Calculated properties

crystal; space group; case; method; remark; result
RhSi; #62; vacancy-mediated migration of Au, replacing rhodium, paired with a rhodium vacancy, b the shortest and c the longest axis; DFT (r2SCAN); -; "Bader charge of Au in the lowest-energy configuration -1.03 e; μ(Au) in the lowest-energy state 0 μ_B; ground-state relaxation volume 0.0 Å³; minimum Au-Si distance in the ground state 2.45 Å; minimum Au-Rh distance in the ground state 2.89 Å"
AlAs (F-43m) with Ge on 6.25% of the Al sites (1.4×10²¹ cm⁻³); -; periodic array of neutral dopants, at the undoped r2SCAN lattice, no spin-orbit coupling; DFT (r2SCAN); "not checked against measurements; its carriers are neither clearly free nor bound"; "mean energy of the minority-spin Ge s level in the conduction band (above the valence band edge) 1.90 eV; bottom of the minority-spin Ge s level in the conduction band (above the valence band edge) 1.63 eV; top of the minority-spin Ge s level in the conduction band (above the valence band edge) 2.03 eV; filling of the minority-spin Ge s level in the conduction band 13 %; share on Ge of the minority-spin Ge s level in the conduction band 29 %"
a free-standing (001) film of 6 cation layers cut from θ (C2/m) Al2O3; -; indexed on a 11.8 × 2.9 × 5.6 Å cell, at -2% biaxial strain, bare; one-shot HSE06 on r²SCAN+rVV10 orbitals and geometries; "this method missed its lab check; the k-mesh can miss a band edge"; depth of the bulk valence band maximum below the average of the two surface vacuum levels 11.17 eV
aqueous cleavage of the Ti-N bond of Ti(OH)3-NHTi(OH)3 (a cluster model of the oxidised surface of a nitride of Ti) by NH2OH (by its O); -; pathway with the entering group first bound to the metal, at 1 M etchant with 3 more explicit waters; ωB97M-V/SMD//B3LYP-D4; "this method missed its lab check; rough, as its top isn't a saddle; the metal has fewer neighbors than in many solids, so may react far more easily than its film; the metal may hold too few waters; ωB97M-V's barriers on metals are below measured ones; forms with a further bridge, which can be much lower, were left out"; "Gibbs energy of activation at 25 °C taken as the largest increase from the reactants or any preceding minimum 18.5 kJ mol⁻¹; log₁₀(k_TST/s⁻¹) per bond (25 °C, [etchant] = 1 M) 9.6"
MgO; -; Na–H complex (Na_Mg–Hᵢ), charge -1, spin 1/2, about C3v symmetry, nucleus: Mg with 6 O at 2.05 to 2.14 Å, 3.45 Å from the atom with the most spin, mean of 6 alike; DD-PBE0 on HSE06 geometries; "this charge is never the stable one; the isotropic part lacks core polarization"; "A_iso(²⁵Mg) -0.24 MHz; ²⁵Mg axial hyperfine parameter b (A∥ = a + 2b) -0.12 MHz"
C_i near the SiO₂/4H-SiC(11̄00) interface; -; host: amorphous SiO₂, depth from interface 2: 5.1 Å, coordination at charge +2: 1 O + 1 Si, at charge -2: 1 O + 2 Si; DFT (r2SCAN); "one site in one model; a metastable level in HSE06; includes a wider rearrangement of the stack; the same calculation in HSE06 missed its lab check"; ε(+1/0) − E_VBM, 4H-SiC 0.72 eV
TiSi₂(111) surface reaction TiI₄* → TiI₃* + I* (C54 structure, Si-terminated slab, 17.6 at./nm² of preadsorbed H); -; surface cell area 1.36 nm²; optB88-vdW//rev-vdW-DF2; "the same calculation in rev-vdW-DF2 missed its lab check on clean surfaces' barriers; the layer has a lower arrangement that the search missed; the saddle has no imaginary mode on a rigid slab; the surface itself rearranges; the layer rearranges into a lower form than its reference; the search may have missed a lower arrangement of the layer; may include a further rebuilding of the surface; it binds differently on the clean surface; the clean surface's value is doubtful"; coverage-induced shift of the transition-state energy from its clean-surface value, both relative to the gas phase 1.49 eV
amorphous indium gallium zinc oxide with an atomic ratio of In:Ga:Zn = 3:2:1; -; "H atom (neighbours Ga at 1.62 Å (which has 4 O), Zn at 1.66 Å (3 O); nearest O at 2.45 and 2.62 Å) at an O vacancy holding one H (charge -1; as H on metal; the missing O was bonded to 1 In, 1 Ga and 2 Zn; nearest metals Ga at 1.8 Å, Zn at 1.8 Å, In at 2.4 Å, Zn at 2.4 Å and Ga at 2.6 Å)"; LAK on r²SCAN geometries; "such values missed their lab check, which had only other elements; a learned potential made the glass; it may ionize in a larger cell; metals trap two of the electrons, and in HSE06 such forms are almost never as stable as charge +1"; "NQCC C_Q for ²H 0.093 MHz; electric-field-gradient (EFG) asymmetry η 0.25"
reaction C2H2* → 2 CH* on Al-terminated θ-CuAl2(001) precovered with 5.5 N per nm²; -; surface cell area 1.46 nm²; harmonic transition-state theory on r²SCAN+rVV10//rev-vdW-DF2; "the same calculation in rev-vdW-DF2 missed its lab check on clean surfaces' barriers; the barrier may be too high, as the path starts above the reactants' lowest state; the surface itself rearranges; the layer rearranges into a higher form than its reference, and a lower one may exist; any barrier to entering the layer is left out"; log10 of the reactive uptake coefficient at 300 °C, excluding site blocking by the layer 0.0
AlN; -; Si–vacancy complex (Si_Al–Va_Al), total magnetic moment 3 μB for q = +1 and 2 μB for q = 0; DFT (r2SCAN); "the spin is unsure; such barriers missed their lab check, and real ones can be far lower"; "ΔEb for hole capture, q = 0 (classical, from potential energy curves along the configuration coordinate) 0.07 eV; ΔEb for h⁺ capture (Marcus), initial charge state 0 0.07 eV"
ScAl; Pm-3m; free-standing 1.86 nm thick (100) film, 11 atomic layers, both faces Al-terminated, 300 K, current along [010]; RPBE on rescaled r²SCAN geometries; not checked against measurements; "width-normalised Sharvin conductance GSh/W 9.61 G₀/nm; ballistic Landauer conductance per cross-sectional area G/A 0.397 ×10¹⁵ S/m²; bulk-normalized ballistic conductance per area 1.05; ratio of electrical conductivity to that of the bulk for a common constant relaxation time 1.05"
freestanding ZrO₂ membrane with (101) faces and 5 cation layers, derived from the polar oIII polymorph (Pca2_1); -; polar axis ∥ c, adsorbate-free; one-shot HSE06 on r²SCAN+rVV10 orbitals and geometries; "not checked against measurements; it may have no barrier to the lower form; only metastable; the k-mesh can miss a band edge"; "Eea relative to the bulk conduction-band edge (positively polarised face) 0.93 eV; Eea relative to the bulk conduction-band edge (negatively polarised face) 2.32 eV"
amorphous oxide of Ga and Zn in the atomic ratio 1:1; -; "Ga atom (with a share of the trapped electrons; neighbours O at 1.83, 1.92 and 1.94 Å; nearest metal Zn at 2.35 Å; 3.32 Å from the defect) at interstitial H (charge -1; as a hydroxyl; nearest metals Zn at 2.5 Å, Ga at 2.6 Å, Ga at 2.6 Å, Zn at 2.7 Å and Zn at 2.9 Å)"; DFT (r2SCAN); "such values missed their lab check; a learned potential made the glass; metals trap two of the electrons"; "⁷¹Ga quadrupole coupling constant (C_Q) -32.5 MHz; electric-field-gradient (EFG) asymmetry η 0.14"
HfF4(100); -; ligand transfer F* + SiBr4 → Br* + SiFBr3, which hands Br to a top Hf atom (originally bonded to 6 F), 1.52 nm² cell; r²SCAN+rVV10; the product has a lower form; length of the Br–Hf bond formed in the reaction, in the product geometry 2.48 Å
structural model 2 of the Si(001)/SiO₂ interface; -; Si dangling bond (backed by three Si, a centre of the Pb family) with added F near the interface, distance from interface 2 into the Si: 1.3 Å; hybrid DFT (HSE06); "one site in one model; the site was built around H, so may be tight; a lower structure may be missing; not checked against measurements"; "fluorine binding energy (positive when bound, relative to the free atom) for a charge-conserving reaction at q = 0 5.38 eV; energy gained on binding a free fluorine atom when the Fermi level lies at the valence band maximum of silicon 5.38 eV; energy required to remove F as a free atom with EF at the center of the Si bandgap 5.38 eV; energy gained on binding a free fluorine atom when the Fermi level lies at the conduction band minimum of silicon 4.98 eV"
SiO₂(101) (α-cristobalite, 4.9 single silanols/nm²); -; "band of the Si-O stretch of OH bonded to Si (mixed with the bend of OH bonded to Si; motion of the slab's own bonds; the lower in wavenumber of 2 such; 2 modes per cell) at the reacting site after the step O-HfBr3* + H2O → O-HfBr2(OH)* + HBr (earlier: HfBr4 binds at O-H and loses Br as HBr), cell area 1.6 nm²"; DFT-PBEsol; "not checked against measurements; the product may have lower forms"; integrated IR absorption intensity per cell, polarised along the surface normal 93 km/mol
diamond-cubic Ge; Fd-3m; Bi on Ge's site next to C on Ge's site, net spin 0 μB at charge +1 and 1 μB at charge 0; HISS; this method missed its lab check; "(1+/0) defect level above the top of the valence band 0.58 eV; (1+/0) defect level below the bottom of the conduction band 0.48 eV"
sinoite (Si₂N₂O); -; Al–F complex (Al_Si–F_O), charge -1, spin 1/2, about C1 symmetry, nucleus: N with 3 Si at 1.72 to 1.75 Å, 1.75 Å from the atom with the most spin; DD-PBE0 on HSE06 geometries; this charge is never the stable one; "¹⁴N isotropic hyperfine coupling constant 8.49 MHz; ¹⁴N anisotropic hyperfine constant b (A∥ = a + 2b) 1.10 MHz; CQ(¹⁴N) -2.41 MHz; Voronoi spin population of the atom 0.022 electrons"
amorphous indium gallium zinc oxide with an atomic ratio of In:Ga:Zn = 3:1:1; -; "In atom (bonded to 6 O; 3.46 Å from the defect) at interstitial H (charge -1; as a hydroxyl; nearest metals Zn at 2.4 Å, Zn at 2.7 Å, In at 2.7 Å, In at 2.9 Å and In at 2.9 Å)"; LAK on r²SCAN geometries; "such values missed their lab check, which had only other elements; a learned potential made the glass; metals trap two of the electrons, and in HSE06 such forms are almost never as stable as charge +1; includes a lasting rearrangement of the glass"; ¹¹⁵In nuclear quadrupole coupling constant (C_Q) 179 MHz
Sc solute atom at a CSL interface of Cu(111) and Ru(0001); -; area per solute 0.72 nm², surface cell ratio 13:12, relative rotation 16.1°, residual Ru strain -2.7% / -2.7%; DFT (r2SCAN); "this method missed its lab check; an idealized interface, with no sites tried inside the Ru; the conductor would break within itself first"; "ΔW_sep per solute atom (Rice-Wang), solute on the Cu fracture surface, negative for embrittlement 0.18 eV; Δ(2γ_int), solute on the Cu fracture surface 0.04 J m⁻²"
beta-Si₃N₄; -; Tc substituting for Si, total magnetic moment 2 μB for q = +1 and 1 μB for q = 0; HISS; this method missed its lab check; "(1+/0) defect level above the top of the valence band 1.95 eV; (1+/0) defect level below the bottom of the conduction band 4.67 eV"
reaction Ru(acac)2(CO)2* + O* → Ru(acac)(CO)2* + CH3C(O)2CHC(CH3)O* on Ru(10-15); -; acac: acetylacetonate; optB88-vdW//rev-vdW-DF2; this method puts whole depositions too far uphill; reaction energy with each species adsorbed separately -1.55 eV
B-O cleavage by aqueous OH⁻ etchant in a B(OH)₂-OSi(OH)₃ cluster model of BSG (borosilicate glass); -; 1 M etchant, 4 more waters treated explicitly, associative channel; ωB97M-V/C-PCM//B3LYP-D4; this method missed its lab check; "Gibbs energy of activation at 25 °C taken as the largest increase from the reactants or any preceding minimum 44.2 kJ mol⁻¹; log₁₀(k_TST/s⁻¹) per bond (25 °C, [etchant] = 1 M) 5.1"
CF₃C(O)CC(CF₃)O on the Al/Cu-terminated η2-CuAl(001) surface, with a the longest and b the shortest cell axis; -; -; optB88-vdW//rev-vdW-DF2; the same calculation in rev-vdW-DF2 missed its lab check; formation energy referenced to gas-phase H₂O, CH₄, HF and H₂ 7.05 eV